Relaxed structures from a DFT study of these cases:
- an O vacancy with added 2 H near the interface of amorphous HfO2 on amorphous SiO2 (model 2)
- an O vacancy near the interface of amorphous HfO2 on amorphous SiO2 (model 2)

They can include metastable forms and reference structures, such as a clean host or a free molecule. Learned potentials proposed many of the starting structures, and made any amorphous part.

A periodic cell (H2Hf40O149Si35, charge +2), relaxed in HSE06:
226
Lattice="11 0 0 0 11 0 0 0 24.807" pbc="T T T"
O 3.149 1.658 0.032
O 2.52 5.8 0.025
Hf 7.734 1.77 0.26
O 2.418 9.864 0.445
O 7.237 8.083 0.479
O 4.932 9.399 0.465
Hf 1.423 0.722 0.642
O 0.81 7.597 0.687
O 8.748 3.313 1.014
Hf 6.672 4.511 1.091
Hf 8.686 9.293 1.181
O 5.366 6.158 1.257
Hf 10.565 4.161 1.446
O 4.581 3.825 1.498
Hf 4.542 1.849 1.624
O 0.332 2.192 1.617
O 8.26 0.204 1.665
Hf 3.396 5.521 1.732
Hf 5.41 8.062 1.833
O 6.567 2.199 1.994
O 3.384 7.705 2.025
Hf 1.554 8.682 2.112
O 1.578 4.481 2.199
O 0.674 10.657 2.213
O 9.977 8.553 2.398
O 2.764 1.247 2.625
O 7.426 5.125 2.735
O 5.123 0.34 2.946
O 10.283 5.517 2.929
O 6.806 9.257 2.854
Hf 7.097 0.392 3.304
Hf 0.687 1.355 3.509
O 1.19 7.277 3.655
O 3.236 5.499 3.873
Hf 10.114 7.336 3.929
Hf 1.172 5.153 4.035
O 5.396 7.25 3.953
O 2.31 9.682 4.134
Hf 3.637 0.227 4.338
O 10.892 3.141 4.259
Hf 7.298 5.481 4.596
O 7.553 1.779 4.71
O 8.244 7.322 4.659
O 10.25 0.708 4.818
O 7.945 10.162 4.887
Hf 6.551 8.631 4.976
O 1.97 1.354 5.087
O 4.423 1.964 5.09
O 5.567 4.472 5.053
O 10.716 8.876 5.217
O 5.008 10 5.273
O 10.811 5.997 5.433
Hf 4.398 6.131 5.402
O 8.165 4.039 5.528
Hf 9.455 2.514 5.638
Hf 1.655 8.9 5.838
O 1.855 4.418 5.856
Hf 6.166 2.682 5.961
O 6.396 6.681 6.143
Hf 9.496 10.307 6.132
Hf 2.851 2.767 6.25
O 3.062 7.471 6.197
O 2.862 10.346 6.825
O 6.48 8.933 7.017
O 6.029 0.925 7.057
O 8.927 1.004 7.142
Hf 0.187 5.404 7.232
O 4.512 3.204 7.264
O 10.155 3.615 7.278
O 0.389 10.079 7.403
Hf 4.953 10.205 7.473
O 4.431 5.728 7.606
O 9.079 8.782 7.561
O 1.006 7.404 7.717
O 7.148 3.247 7.797
Hf 7.574 7.318 7.764
O 1.921 2.123 7.894
O 9.396 6.142 7.948
Hf 2.994 6.846 8.314
O 1.906 4.955 8.363
Hf 1.872 0.069 8.515
Hf 7.284 1.231 8.713
H 10.742 1.74 8.782
Hf 5.376 4.165 8.804
O 7.044 5.514 8.831
O 3.946 8.615 8.763
Hf 10.658 8.594 8.789
Hf 8.773 4.284 8.877
O 3.71 0.485 9.041
O 6.138 10.531 9.083
O 0.302 1.477 9.537
Hf 1.595 3.387 9.519
O 7.168 8.037 9.52
O 8.84 2.368 9.64
O 5.831 2.331 9.714
O 10.806 4.482 9.661
O 1.625 9.499 9.896
O 3.53 3.543 10.07
O 10.169 9.984 10.223
O 2.916 6.731 10.385
O 10.721 7.393 10.424
O 7.947 0.15 10.465
O 5.214 5.345 10.487
Hf 4.414 1.351 10.799
O 8.661 5.389 10.783
Hf 3.479 8.693 10.807
Hf 6.541 9.571 10.796
Hf 9.698 0.935 10.913
Hf 6.835 6.48 10.943
O 4.587 10.344 11.208
H 1.565 4.481 11.301
O 5.287 7.95 11.254
Hf 10.516 5.429 11.425
O 2.507 1.7 11.547
Hf 3.562 5.047 11.618
O 7.886 8.107 11.835
Hf 0.168 8.983 11.777
O 9.956 3.343 11.964
O 0.335 0.377 12.152
O 5.859 1.317 12.205
O 2.12 8.996 12.577
O 8.57 1.349 12.742
Si 1.596 1.185 12.804
O 4.764 4.015 12.818
O 6.543 5.931 12.819
O 0.242 7.062 12.759
O 7.151 10.151 12.898
Si 7.027 0.782 13.105
Si 8.916 2.944 13.127
O 7.461 3.568 13.103
O 9.732 9.426 13.056
O 2.661 5.992 13.16
Si 8.233 8.892 13.19
Si 6.167 4.518 13.46
O 0.315 4.889 13.646
O 1.161 2.427 13.736
O 2.441 0.22 13.792
Si 1.233 6.271 13.807
Si 2.345 9.645 14.1
O 9.702 3.04 14.536
Si 0.26 3.494 14.524
O 7.894 8.137 14.54
O 6.868 1.092 14.652
O 3.692 9.03 14.696
O 6.103 4.534 15.065
O 1.103 9.347 15.11
O 1.257 6.827 15.32
O 8.359 5.798 15.72
O 5.906 9.911 15.768
Si 6.053 0.498 15.906
Si 8.477 7.421 15.874
O 4.564 1.127 15.996
O 0.797 3.893 15.97
O 9.988 7.925 15.995
Si 4.597 8.997 16.034
Si 0.576 8.119 16.071
Si 7.161 4.81 16.249
O 5.102 7.505 16.326
O 7.685 3.416 16.859
O 2.594 2.427 17.037
O 6.879 0.928 17.216
O 7.58 7.839 17.153
O 3.772 9.532 17.305
Si 4.05 1.859 17.358
Si 1.353 3.375 17.398
O 6.386 5.539 17.457
Si 6.154 7.118 17.504
O 0.916 8.306 17.638
Si 6.794 2.444 17.798
O 5.227 2.899 17.765
O 0.101 2.662 18.149
O 1.929 4.513 18.403
O 3.925 0.817 18.58
Si 3.574 10.262 18.74
O 5.564 7.525 18.909
Si 0.808 9.076 19.088
O 10.514 10.045 19.196
O 2.056 10.074 19.182
O 7.363 2.402 19.278
O 9.578 4.375 19.542
Si 10.556 3.069 19.627
O 4.514 9.669 19.897
Si 2.056 4.402 20.029
O 8.148 10.948 20.126
O 9.709 1.917 20.348
Si 5.196 8.271 20.272
Si 8.131 1.533 20.385
O 0.801 8.102 20.382
Si 9.459 10.039 20.421
O 0.873 3.395 20.515
O 3.49 3.84 20.509
O 7.836 6.253 20.518
O 9.021 8.509 20.516
O 1.837 5.829 20.691
Si 9.053 5.225 20.819
O 6.524 8.543 21.125
O 4.265 7.31 21.161
O 10.288 6.101 21.323
Si 0.73 6.796 21.338
Si 7.882 7.698 21.262
O 5.924 4.116 21.611
O 7.383 1.922 21.763
Si 4.343 3.942 21.874
O 10.087 10.455 21.85
O 8.531 4.243 21.996
Si 7.185 3.428 22.344
O 4.189 2.474 22.612
O 3.887 5.27 22.704
Si 4.301 6.859 22.713
O 8.207 7.546 22.845
O 1.041 7 22.909
O 3.883 10.743 23.213
O 5.77 6.908 23.365
Si 10.03 10.853 23.401
O 3.495 8.064 23.489
Si 4.243 1.261 23.655
O 0.435 0.522 23.822
O 8.862 0.908 23.76
O 6.895 3.289 23.942
Si 7.232 7.021 24.014
Si 3.686 9.472 24.264
Si 1.069 6.405 24.427
O 9.713 9.601 24.398
O 5.543 1.219 24.663
O 10.985 5.209 24.682
O 7.698 5.662 24.678

A periodic cell (H2Hf40O149Si35, charge +1, net moment 1 μB), relaxed in HSE06:
226
Lattice="11 0 0 0 11 0 0 0 24.807" pbc="T T T"
O 3.13 1.666 0.002
O 2.485 5.815 0.034
Hf 7.732 1.787 0.266
O 2.405 9.874 0.441
O 7.227 8.065 0.499
O 4.92 9.394 0.452
Hf 1.406 0.729 0.631
O 0.778 7.628 0.699
O 8.724 3.329 1.034
Hf 6.631 4.506 1.12
Hf 8.631 9.305 1.245
O 5.329 6.165 1.263
O 4.531 3.841 1.5
Hf 10.535 4.191 1.491
Hf 4.51 1.866 1.607
O 0.314 2.215 1.579
O 8.238 0.244 1.681
Hf 3.355 5.544 1.751
Hf 5.382 8.067 1.842
O 6.53 2.256 1.971
O 3.353 7.729 2.022
Hf 1.52 8.701 2.143
O 1.541 4.515 2.218
O 0.65 10.679 2.2
O 9.952 8.586 2.438
O 2.736 1.259 2.586
O 7.38 5.158 2.743
O 6.788 9.295 2.836
O 5.099 0.381 2.942
O 10.232 5.563 2.953
Hf 7.066 0.448 3.312
Hf 0.652 1.393 3.479
O 1.151 7.289 3.644
O 3.205 5.538 3.876
O 5.348 7.313 3.939
Hf 10.09 7.373 3.989
Hf 1.131 5.186 4.065
O 10.861 3.197 4.182
O 2.262 9.706 4.162
Hf 3.583 0.257 4.322
Hf 7.263 5.553 4.601
O 7.498 1.874 4.68
O 8.196 7.399 4.659
O 10.197 0.77 4.758
O 7.876 10.233 4.895
O 1.93 1.397 5.045
Hf 6.471 8.703 4.985
O 4.384 1.986 5.088
O 5.549 4.521 5.069
O 10.697 8.927 5.251
O 4.93 10.052 5.276
Hf 4.354 6.175 5.415
O 8.189 4.163 5.54
O 10.766 6.026 5.476
Hf 9.433 2.595 5.592
O 1.842 4.434 5.843
Hf 1.634 8.965 5.926
Hf 6.109 2.715 5.959
O 6.335 6.773 6.115
Hf 9.465 10.388 6.112
O 3.046 7.524 6.212
Hf 2.808 2.784 6.258
O 2.783 10.406 6.875
O 6.34 9.006 7.037
O 5.98 0.951 7.066
O 8.868 1.08 7.087
O 10.179 3.576 7.207
O 4.479 3.232 7.269
Hf 0.137 5.427 7.31
O 8.916 8.966 7.509
O 0.319 10.067 7.486
Hf 4.828 10.27 7.531
O 4.41 5.758 7.59
O 1.006 7.478 7.719
O 7.122 3.293 7.764
Hf 7.476 7.462 7.756
O 1.865 2.131 7.857
O 9.427 6.527 8.073
Hf 2.964 6.848 8.329
O 1.891 4.99 8.355
Hf 1.714 0.11 8.672
Hf 7.238 1.251 8.683
H 9.645 2.18 8.669
O 7.006 5.646 8.728
Hf 10.479 8.462 8.699
Hf 5.412 4.194 8.775
Hf 8.786 4.488 8.765
O 3.93 8.627 8.789
O 3.618 0.513 9.082
O 6.047 10.625 9.148
O 9.047 2.347 9.423
Hf 1.522 3.344 9.483
O 7.177 8.142 9.54
O 10.779 4.548 9.578
O 5.856 2.377 9.713
O 0.52 1.471 9.772
O 3.467 3.492 10.072
O 1.703 9.531 10.064
O 10.234 9.934 10.185
O 8.041 0.197 10.359
O 2.947 6.712 10.405
O 10.766 7.37 10.41
O 5.23 5.329 10.473
O 8.659 5.448 10.747
Hf 4.429 1.337 10.796
Hf 3.511 8.685 10.839
Hf 6.564 9.645 10.832
Hf 9.899 0.831 10.874
Hf 6.838 6.516 10.929
H 1.515 4.478 11.272
O 5.348 7.976 11.273
O 4.586 10.334 11.258
Hf 10.521 5.435 11.387
Hf 3.56 4.986 11.577
Hf 0.276 8.918 11.725
O 2.685 1.647 11.78
O 7.93 8.091 11.834
O 9.966 3.383 11.908
O 5.991 1.233 12.102
O 0.415 0.312 12.229
O 2.168 8.925 12.642
O 8.669 1.331 12.7
O 0.303 7.001 12.742
O 4.799 3.96 12.764
O 6.573 5.899 12.793
Si 1.667 1.121 12.916
O 7.269 10.144 12.898
O 9.83 9.367 13.022
Si 7.131 0.776 13.07
Si 8.954 2.937 13.069
O 7.476 3.513 13.054
O 2.71 5.91 13.166
Si 8.328 8.863 13.172
Si 6.19 4.477 13.407
O 0.357 4.837 13.673
O 1.157 2.354 13.825
Si 1.281 6.204 13.801
O 2.447 0.146 13.945
Si 2.363 9.564 14.159
O 9.696 3.039 14.502
O 7.974 8.135 14.541
O 6.887 1.087 14.61
Si 0.261 3.458 14.553
O 3.72 8.937 14.718
O 6.12 4.488 15.019
O 1.135 9.268 15.184
O 1.305 6.753 15.324
O 8.364 5.76 15.682
O 5.931 9.89 15.733
Si 6.079 0.479 15.861
Si 8.512 7.376 15.865
O 4.59 1.11 15.981
O 0.755 3.847 16.022
O 10.032 7.824 16.033
Si 4.644 8.956 16.031
Si 0.617 8.022 16.104
Si 7.172 4.767 16.205
O 5.156 7.471 16.332
O 7.707 3.378 16.818
O 2.63 2.431 17.046
O 6.911 0.892 17.175
O 7.623 7.786 17.155
Si 4.079 1.833 17.349
O 3.82 9.493 17.302
Si 1.362 3.337 17.426
O 6.411 5.487 17.432
Si 6.198 7.068 17.507
O 0.941 8.214 17.68
Si 6.833 2.404 17.767
O 5.264 2.857 17.767
O 0.143 2.588 18.2
O 1.912 4.491 18.431
O 3.937 0.783 18.565
Si 3.601 10.225 18.729
O 5.601 7.467 18.915
Si 0.831 9.029 19.102
O 7.426 2.362 19.238
O 2.084 10.025 19.171
O 10.54 10.006 19.216
O 9.605 4.331 19.55
Si 10.58 3.023 19.662
O 4.548 9.633 19.881
Si 2.057 4.384 20.055
O 8.166 10.913 20.113
Si 5.218 8.232 20.267
Si 8.146 1.498 20.378
O 9.727 1.88 20.389
O 0.817 8.083 20.415
Si 9.47 9.998 20.431
O 3.502 3.838 20.512
O 7.849 6.214 20.522
O 9.032 8.466 20.514
O 0.889 3.368 20.556
O 1.839 5.807 20.727
Si 9.066 5.185 20.821
O 6.542 8.507 21.123
O 4.273 7.287 21.158
O 10.292 6.07 21.326
Si 7.896 7.658 21.272
Si 0.728 6.776 21.365
O 5.933 4.113 21.599
O 7.358 1.898 21.728
Si 4.355 3.938 21.879
O 10.057 10.409 21.875
O 8.542 4.197 21.989
Si 7.183 3.399 22.333
O 4.202 2.464 22.599
O 3.899 5.261 22.718
Si 4.297 6.858 22.72
O 1.009 7.002 22.932
O 8.21 7.511 22.856
O 3.872 10.736 23.202
O 5.763 6.929 23.369
Si 9.99 10.842 23.421
O 3.477 8.064 23.474
Si 4.237 1.252 23.648
O 8.85 0.938 23.743
O 0.41 0.49 23.818
O 6.884 3.27 23.924
Si 7.223 7.01 24.031
Si 3.667 9.47 24.262
O 9.631 9.621 24.436
Si 1.032 6.423 24.459
O 5.528 1.212 24.663
O 10.941 5.236 24.717
O 7.657 5.636 24.679

A periodic cell (H2Hf40O149Si35), relaxed in HSE06:
226
Lattice="11 0 0 0 11 0 0 0 24.807" pbc="T T T"
O 3.132 1.671 0.006
Hf 7.733 1.781 0.295
O 4.961 9.391 0.445
O 2.434 9.901 0.444
O 7.241 8.04 0.488
Hf 1.413 0.739 0.675
O 0.752 7.686 0.69
O 8.733 3.337 1.033
Hf 6.643 4.502 1.121
O 5.332 6.166 1.181
Hf 8.613 9.288 1.266
O 4.534 3.845 1.433
Hf 10.542 4.212 1.466
Hf 4.527 1.868 1.612
O 0.3 2.219 1.639
Hf 3.37 5.553 1.621
O 8.223 0.235 1.708
Hf 5.405 8.041 1.841
O 3.378 7.762 1.95
O 6.529 2.307 1.966
O 1.557 4.506 2.144
Hf 1.56 8.708 2.142
O 0.663 10.667 2.228
O 9.882 8.539 2.482
O 2.756 1.251 2.583
O 7.368 5.232 2.725
O 6.822 9.24 2.843
O 5.129 0.356 2.917
O 10.252 5.499 2.981
Hf 7.083 0.373 3.368
Hf 0.663 1.392 3.536
O 1.143 7.264 3.56
O 3.254 5.679 3.656
O 5.405 7.228 3.925
Hf 1.252 5.185 4.001
Hf 10.108 7.331 4.011
O 2.291 9.66 4.158
Hf 3.621 0.21 4.311
O 0.011 3.199 4.36
Hf 7.188 5.54 4.606
O 7.533 1.801 4.693
O 10.198 0.771 4.783
O 8.237 7.315 4.78
O 7.896 10.157 4.916
O 1.985 1.336 5.041
Hf 6.469 8.626 5.019
O 4.449 1.916 5.081
O 5.5 4.46 5.051
O 10.716 8.907 5.255
O 4.974 10.013 5.254
Hf 4.239 6.042 5.399
O 8.107 4.073 5.468
O 10.962 5.996 5.469
O 2.424 4.548 5.617
Hf 9.447 2.594 5.666
Hf 6.166 2.683 5.979
Hf 1.647 8.997 5.955
Hf 2.895 2.757 6.213
O 6.261 6.727 6.154
O 3.013 7.506 6.191
Hf 9.471 10.371 6.154
O 2.828 10.431 6.857
O 6.037 0.933 7.082
O 8.898 1.102 7.087
O 6.377 8.993 7.055
O 10.062 3.788 7.236
O 4.51 3.152 7.274
Hf 0.035 5.597 7.361
O 0.325 10.175 7.441
Hf 4.87 10.277 7.549
O 4.345 5.708 7.613
O 8.983 8.92 7.576
O 0.957 7.552 7.738
O 1.799 2.212 7.776
O 7.101 3.313 7.786
Hf 7.465 7.417 7.803
O 9.304 6.359 8.006
O 1.788 5.034 8.204
Hf 2.934 6.866 8.305
Hf 1.697 0.214 8.645
Hf 7.264 1.293 8.77
Hf 5.316 4.199 8.795
O 6.948 5.6 8.798
O 3.933 8.627 8.753
Hf 10.548 8.662 8.836
Hf 8.695 4.343 8.886
O 3.59 0.561 9.084
O 6.024 10.646 9.192
Hf 1.422 3.413 9.427
O 8.805 2.466 9.617
O 10.715 4.609 9.581
O 7.159 8.147 9.567
O 5.792 2.406 9.727
O 0.551 1.55 9.77
O 1.633 9.508 9.927
O 3.379 3.562 10.004
O 10.23 10.064 10.248
O 8.046 0.194 10.382
O 2.887 6.724 10.353
O 5.162 5.356 10.492
O 10.645 7.461 10.455
O 8.578 5.398 10.709
Hf 4.393 1.349 10.825
Hf 3.456 8.698 10.793
Hf 9.829 1.091 10.89
Hf 6.784 6.531 10.948
Hf 6.531 9.691 10.889
H 1.464 4.551 11.238
O 5.288 8.003 11.261
O 4.504 10.346 11.262
Hf 10.421 5.394 11.507
Hf 3.5 5.003 11.57
O 2.687 1.711 11.84
O 10.135 3.196 11.79
Hf 0.195 9.002 11.782
O 7.843 8.122 11.893
O 6 1.176 12.047
O 0.426 0.317 12.224
O 2.131 8.936 12.596
O 8.699 1.467 12.696
O 4.731 3.935 12.741
O 6.519 5.873 12.795
O 0.277 6.973 12.765
Si 1.658 1.118 12.941
O 7.307 10.232 12.927
Si 7.19 0.901 13.045
Si 8.997 3.235 12.993
O 7.373 3.418 12.96
H 9.188 4.89 12.98
O 2.757 6.026 13.142
O 9.801 9.329 13.124
Si 8.273 8.902 13.222
Si 6.144 4.429 13.365
O 0.546 4.761 13.668
Si 1.312 6.208 13.787
O 2.488 0.122 13.921
O 1.157 2.266 13.959
Si 2.359 9.548 14.119
O 9.704 3.106 14.469
O 6.845 1.167 14.583
Si 0.277 3.438 14.588
O 7.896 8.165 14.586
O 3.699 8.892 14.689
O 6.112 4.427 14.986
O 1.118 9.258 15.137
O 1.305 6.745 15.323
O 8.328 5.762 15.669
O 5.896 9.928 15.669
Si 6.056 0.515 15.812
Si 8.485 7.373 15.864
O 4.57 1.147 15.977
O 10.012 7.811 16.006
Si 4.638 8.965 15.987
O 0.714 3.85 16.077
Si 0.598 8.019 16.065
Si 7.148 4.748 16.171
O 5.17 7.492 16.307
O 7.708 3.382 16.818
O 6.897 0.886 17.141
O 2.647 2.484 17.081
O 7.622 7.761 17.186
O 3.817 9.502 17.265
Si 4.084 1.851 17.357
O 6.363 5.469 17.386
Si 1.354 3.35 17.46
Si 6.182 7.051 17.49
O 0.917 8.239 17.642
Si 6.847 2.389 17.754
O 5.281 2.852 17.796
O 0.174 2.551 18.249
O 1.875 4.511 18.479
O 3.93 0.781 18.556
Si 3.607 10.22 18.697
O 5.564 7.421 18.9
Si 0.829 9.033 19.071
O 7.462 2.324 19.217
O 2.094 10.011 19.152
O 10.551 10.021 19.232
O 9.609 4.3 19.552
Si 10.592 3.001 19.694
O 4.563 9.623 19.841
Si 2.047 4.389 20.097
O 8.178 10.892 20.139
Si 5.215 8.217 20.24
Si 8.156 1.478 20.383
O 9.737 1.86 20.423
O 0.817 8.059 20.361
O 3.501 3.841 20.53
O 7.856 6.201 20.503
O 9.057 8.455 20.521
Si 9.491 9.99 20.456
O 0.885 3.368 20.605
Si 9.066 5.167 20.811
O 1.847 5.802 20.798
O 6.553 8.49 21.076
O 4.261 7.303 21.152
O 10.293 6.054 21.306
Si 7.905 7.645 21.254
Si 0.71 6.792 21.357
O 5.944 4.106 21.598
O 7.352 1.887 21.719
Si 4.368 3.942 21.888
O 10.076 10.396 21.904
O 8.546 4.185 21.985
Si 7.19 3.384 22.335
O 4.212 2.471 22.612
O 3.927 5.271 22.724
Si 4.302 6.875 22.714
O 8.217 7.504 22.838
O 0.935 7.097 22.917
O 3.893 10.741 23.202
O 5.778 6.956 23.333
O 3.486 8.079 23.474
Si 9.99 10.838 23.451
Si 4.242 1.256 23.66
O 8.836 0.927 23.755
O 0.398 0.502 23.866
O 6.895 3.246 23.921
Si 7.23 6.999 24.014
Si 3.696 9.48 24.274
Si 0.975 6.493 24.434
O 9.628 9.616 24.461
O 7.653 5.612 24.637
O 5.532 1.206 24.674
O 10.889 5.303 24.704
O 2.428 5.862 24.752

A periodic cell (H2Hf40O149Si35, charge -1, net moment 1 μB), relaxed in HSE06:
226
Lattice="11 0 0 0 11 0 0 0 24.807" pbc="T T T"
Hf 7.738 1.754 0.302
O 4.969 9.362 0.44
O 7.263 8.013 0.503
O 2.437 9.894 0.451
Hf 1.406 0.735 0.692
O 0.768 7.67 0.668
O 8.747 3.305 0.995
Hf 6.611 4.473 1.077
O 5.341 6.165 1.198
Hf 8.616 9.271 1.323
O 4.519 3.837 1.398
Hf 10.548 4.185 1.457
Hf 4.506 1.855 1.604
O 0.293 2.204 1.646
Hf 3.374 5.555 1.627
O 8.245 0.24 1.715
O 6.511 2.283 1.947
Hf 5.413 8.041 1.875
O 3.379 7.756 1.956
O 1.569 4.491 2.131
Hf 1.537 8.698 2.142
O 0.665 10.662 2.232
O 9.994 8.564 2.46
O 2.746 1.254 2.574
O 7.353 5.09 2.697
O 6.867 9.254 2.792
O 5.104 0.328 2.886
O 10.265 5.478 2.953
Hf 7.057 0.368 3.355
O 1.167 7.236 3.54
Hf 0.657 1.37 3.562
O 3.268 5.65 3.663
O 5.403 7.238 3.949
Hf 1.256 5.165 3.993
Hf 10.123 7.314 3.985
O 2.268 9.664 4.167
Hf 3.637 0.193 4.325
O 10.993 3.178 4.348
O 8.206 7.26 4.449
Hf 7.197 5.502 4.562
O 7.527 1.798 4.678
O 10.22 0.74 4.832
O 7.902 10.193 4.883
O 1.996 1.343 5.043
O 5.485 4.454 5.04
O 4.455 1.925 5.062
Hf 6.566 8.607 5.093
O 10.682 8.859 5.297
O 5.015 10.066 5.26
O 10.95 5.987 5.443
Hf 4.279 6.08 5.381
O 8.109 4.05 5.469
O 2.378 4.541 5.627
Hf 9.445 2.559 5.678
Hf 6.172 2.693 5.963
Hf 1.633 9.002 5.968
O 6.355 6.685 6.129
Hf 2.904 2.767 6.204
O 3.008 7.515 6.185
Hf 9.421 10.307 6.188
O 2.82 10.449 6.845
O 6.044 0.959 7.081
O 8.873 1.084 7.099
O 6.226 8.957 7.131
O 10.081 3.778 7.231
O 4.514 3.169 7.27
Hf 0.05 5.595 7.336
O 0.341 10.181 7.444
Hf 4.851 10.324 7.536
O 4.369 5.739 7.591
O 0.964 7.551 7.74
O 1.797 2.229 7.771
O 7.107 3.333 7.782
Hf 7.499 7.477 7.759
O 8.998 9.012 7.76
O 9.318 6.348 7.964
O 1.801 5.045 8.21
Hf 2.943 6.877 8.294
Hf 1.695 0.246 8.627
Hf 7.267 1.317 8.766
Hf 5.338 4.226 8.776
O 6.959 5.621 8.804
O 3.88 8.655 8.766
Hf 8.697 4.374 8.866
Hf 10.614 8.701 8.894
O 3.576 0.588 9.087
O 6.007 10.694 9.199
Hf 1.419 3.431 9.424
O 8.811 2.491 9.615
O 10.719 4.633 9.58
O 7.131 8.174 9.576
O 5.792 2.439 9.729
O 0.549 1.562 9.776
O 1.595 9.533 9.926
O 3.363 3.568 10.023
O 10.211 10.08 10.321
O 8.034 0.227 10.394
O 2.877 6.739 10.354
O 5.152 5.376 10.473
O 10.653 7.473 10.495
O 8.583 5.419 10.705
Hf 4.395 1.37 10.819
Hf 3.446 8.719 10.783
Hf 9.82 1.116 10.893
Hf 6.779 6.558 10.909
Hf 6.529 9.697 10.861
H 1.455 4.576 11.242
O 5.27 8.018 11.269
O 4.497 10.366 11.259
Hf 10.419 5.428 11.495
Hf 3.495 5.029 11.558
O 10.136 3.211 11.795
Hf 0.175 9.033 11.835
O 2.697 1.714 11.863
O 7.851 8.13 11.896
O 5.982 1.218 12.069
O 0.429 0.328 12.256
O 2.123 8.956 12.608
O 8.691 1.486 12.702
O 4.728 3.967 12.738
O 6.52 5.9 12.775
O 0.263 6.99 12.804
O 7.289 10.244 12.924
Si 7.183 0.913 13.04
Si 1.667 1.126 12.958
Si 8.998 3.258 12.993
O 7.375 3.446 12.969
H 9.197 4.909 12.985
O 2.755 6.046 13.146
Si 8.252 8.913 13.227
O 9.781 9.347 13.179
Si 6.144 4.463 13.349
O 0.558 4.766 13.687
Si 1.312 6.217 13.797
O 2.494 0.133 13.95
O 1.164 2.272 13.982
Si 2.36 9.558 14.128
O 9.704 3.118 14.472
O 6.85 1.169 14.587
Si 0.276 3.445 14.593
O 7.873 8.172 14.594
O 3.696 8.89 14.697
O 6.107 4.459 14.976
O 1.12 9.264 15.149
O 1.306 6.747 15.34
O 8.331 5.77 15.675
O 5.895 9.926 15.675
Si 6.06 0.514 15.808
Si 8.479 7.383 15.862
O 4.574 1.145 15.982
O 10.005 7.824 16.009
Si 4.638 8.962 15.989
O 0.704 3.846 16.092
Si 0.594 8.023 16.067
Si 7.146 4.756 16.16
O 5.169 7.49 16.312
O 7.7 3.382 16.801
O 6.9 0.883 17.14
O 2.653 2.483 17.083
O 7.619 7.763 17.193
O 3.819 9.499 17.27
Si 4.088 1.846 17.362
O 6.367 5.467 17.388
Si 1.355 3.34 17.463
Si 6.182 7.049 17.493
O 0.912 8.238 17.646
Si 6.854 2.387 17.747
O 5.287 2.844 17.806
O 0.184 2.531 18.258
O 1.874 4.502 18.481
O 3.927 0.777 18.561
Si 3.61 10.214 18.702
O 5.556 7.411 18.902
Si 0.83 9.026 19.077
O 7.49 2.318 19.2
O 2.098 10.001 19.16
O 10.556 10.017 19.243
O 9.617 4.286 19.552
Si 10.599 2.987 19.701
O 4.57 9.619 19.843
Si 2.052 4.378 20.098
O 8.184 10.88 20.134
Si 5.215 8.209 20.245
Si 8.163 1.467 20.376
O 9.745 1.846 20.43
O 0.817 8.047 20.361
O 3.506 3.832 20.525
O 7.859 6.186 20.503
O 9.055 8.44 20.51
Si 9.493 9.975 20.465
O 0.891 3.356 20.61
Si 9.068 5.151 20.812
O 1.851 5.793 20.791
O 6.558 8.479 21.07
O 4.26 7.298 21.157
O 10.295 6.04 21.3
Si 7.908 7.631 21.255
Si 0.713 6.779 21.356
O 5.948 4.092 21.589
O 7.343 1.874 21.698
Si 4.373 3.927 21.887
O 10.071 10.368 21.915
O 8.548 4.162 21.978
Si 7.189 3.365 22.332
O 4.21 2.454 22.6
O 3.939 5.261 22.717
Si 4.304 6.869 22.722
O 8.219 7.495 22.835
O 0.943 7.078 22.911
O 3.886 10.722 23.2
O 5.78 6.963 23.334
O 3.478 8.069 23.472
Si 9.97 10.818 23.467
O 8.821 0.92 23.725
Si 4.232 1.239 23.655
O 0.38 0.475 23.884
O 6.884 3.217 23.909
Si 7.235 6.994 24.021
Si 3.696 9.465 24.285
Si 0.99 6.468 24.429
O 9.58 9.611 24.476
O 7.642 5.587 24.606
O 5.519 1.187 24.666
O 10.907 5.275 24.688
O 2.446 5.846 24.741
O 3.118 1.663 24.797
